DD-r²SCAN run on GaN, Al–Be defect pair (AlGa–BeGa), overall spin moment 1 μB when the defect charge is 0, 0 μB when it is -1 (remark: such values missed their lab check) finished: effective phonon energy ħΩ in charge state 0, along the 0/-1 configuration coordinate = 38 meV, ΔE_rel at q = -1, initial geometry q = 0 = 1.21 eV, Huang-Rhys parameter for charge state -1, from the relaxed geometry of charge state 0 = 23, effective phonon energy ħΩ in charge state -1, along the 0/-1 configuration coordinate = 50 meV, emission FWHM at 0 K for electron capture in charge state 0 = 0.45 eV